First-principles data

formula  symmetry  case  method  density of states within about 0.4 eV of the Fermi energy [states/eV per atom]
TiN  P-62m  -  DFT (LDA)  0.684
Mo2RuPtSi2  P21/c  superlattice with a 2 + 2 repeat  DFT-PBEsol  0.740
MgAlB4  P6/mmm  superlattice with a 2 + 2 repeat  hybrid DFT (HSE06)  0.084
CoPdSi2  Pmn21  superlattice with a 2 + 2 repeat  AM05  0.344